Computed values

crystal & space group & case & theory & remark & result \\
\hline
ordered CdTe$_{0.2}$S$_{0.8}$ & I-4m2 & mobile holes (h⁺) & r²SCAN + SOC & The undoped crystal's own electrons and holes change the coefficient by 10 μV/K or more up to 10¹⁸ per cm³ at 900 K, and the second set's often at heavier doping and lower temperature too. Those values hang on the gap, and on giving electrons and holes the same relaxation time. r2SCAN usually makes a gap too narrow. HSE06 gives these bands a gap of 1.21 eV & thermopower S with 1e+18 carriers/cm³ at 600 K 662 uV/K; thermopower S with 1e+19 carriers/cm³ at 600 K 466 uV/K; thermopower S with 1e+20 carriers/cm³ at 600 K 281 uV/K; thermopower S with 1e+21 carriers/cm³ at 600 K 97 uV/K \\
Ta2Ru3Sn2 & R3m & holes & HSE06 + SOC & - & thermopower S with 1e+18 carriers/cm³ at 600 K 626 uV/K; thermopower S with 1e+19 carriers/cm³ at 600 K 431 uV/K; thermopower S with 1e+20 carriers/cm³ at 600 K 250 uV/K; thermopower S with 1e+21 carriers/cm³ at 600 K 88 uV/K \\
stannite Cu$_{2}$HgGeS$_{4}$ & - & electrons in the conduction band & HSE06 + SOC & - & thermopower S with 1e+18 carriers/cm³ at 600 K -348 uV/K; thermopower S with 1e+19 carriers/cm³ at 600 K -167 uV/K; thermopower S with 1e+20 carriers/cm³ at 600 K -61 uV/K \\
Ag$_{3}$(PF$_{6}$)F$_{2}$ & C222 & electrons in the conduction band & r²SCAN + SOC & - & thermopower S with 1e+18 carriers/cm³ at 600 K -556 uV/K; thermopower S with 1e+19 carriers/cm³ at 600 K -359 uV/K; thermopower S with 1e+20 carriers/cm³ at 600 K -174 uV/K; thermopower S with 1e+21 carriers/cm³ at 600 K -44 uV/K \\
CuScSb$_{2}$S$_{5}$ & Cmc2$_{1}$ & electrons in the conduction band & r²SCAN + SOC & The undoped crystal's own electrons and holes change the coefficient by 10 μV/K or more up to 10¹⁸ per cm³ at 900 K, and the second set's often at heavier doping and lower temperature too. Those values hang on the gap, and on giving electrons and holes the same relaxation time. r2SCAN usually makes a gap too narrow. HSE06 gives these bands a gap of 1.53 eV & thermopower S with 1e+18 carriers/cm³ at 600 K -502 uV/K; thermopower S with 1e+19 carriers/cm³ at 600 K -308 uV/K; thermopower S with 1e+20 carriers/cm³ at 600 K -147 uV/K; thermopower S with 1e+21 carriers/cm³ at 600 K -69 uV/K \\
Zn7P10 & Fdd2 & holes & r²SCAN + SOC & - & thermopower S with 1e+18 carriers/cm³ at 600 K 683 uV/K; thermopower S with 1e+19 carriers/cm³ at 600 K 485 uV/K; thermopower S with 1e+20 carriers/cm³ at 600 K 292 uV/K; thermopower S with 1e+21 carriers/cm³ at 600 K 124 uV/K \\
CuInZrSe$_{2}$S & Cmcm & electrons in the conduction band & HSE06 + SOC & - & thermopower S with 1e+18 carriers/cm³ at 600 K -651 uV/K; thermopower S with 1e+19 carriers/cm³ at 600 K -455 uV/K; thermopower S with 1e+20 carriers/cm³ at 600 K -264 uV/K; thermopower S with 1e+21 carriers/cm³ at 600 K -80 uV/K \\
AuAlTe & C2/m & mobile holes (h⁺) & HSE06 + SOC & - & thermopower S with 1e+18 carriers/cm³ at 600 K -14 uV/K; thermopower S with 1e+19 carriers/cm³ at 600 K -14 uV/K; thermopower S with 1e+20 carriers/cm³ at 600 K -4 uV/K; thermopower S with 1e+21 carriers/cm³ at 600 K 35 uV/K \\
K2GeF6 & P-3m1 & holes & HSE06 + SOC & The holes are so heavy that they may hop rather than move in bands, which the calculation assumes & thermopower S with 1e+18 carriers/cm³ at 600 K 920 uV/K; thermopower S with 1e+19 carriers/cm³ at 600 K 722 uV/K; thermopower S with 1e+20 carriers/cm³ at 600 K 524 uV/K; thermopower S with 1e+21 carriers/cm³ at 600 K 324 uV/K \\
ZnF2 & Pbcn & holes & r²SCAN + SOC & - & thermopower S with 1e+18 carriers/cm³ at 600 K 916 uV/K; thermopower S with 1e+19 carriers/cm³ at 600 K 717 uV/K; thermopower S with 1e+20 carriers/cm³ at 600 K 519 uV/K; thermopower S with 1e+21 carriers/cm³ at 600 K 321 uV/K \\
olivine-type NaYGeO$_{4}$ & - & mobile holes (h⁺) & HSE06 + SOC & - & thermopower S with 1e+18 carriers/cm³ at 600 K 761 uV/K; thermopower S with 1e+19 carriers/cm³ at 600 K 562 uV/K; thermopower S with 1e+20 carriers/cm³ at 600 K 364 uV/K; thermopower S with 1e+21 carriers/cm³ at 600 K 169 uV/K \\
ZrCuSiAs & P4/nmm & mobile holes (h⁺) & HSE06 + SOC & - & thermopower S with 1e+18 carriers/cm³ at 600 K -13 uV/K; thermopower S with 1e+19 carriers/cm³ at 600 K -13 uV/K; thermopower S with 1e+20 carriers/cm³ at 600 K -14 uV/K; thermopower S with 1e+21 carriers/cm³ at 600 K -17 uV/K \\